Calculated properties

TiO2(B) (C2/m) | DFT (PBEsol) | mean electron effective mass 2.01 electron masses [measured: TiO2 (anatase, I41/amd): electron mass = 1 m_e (single crystal)]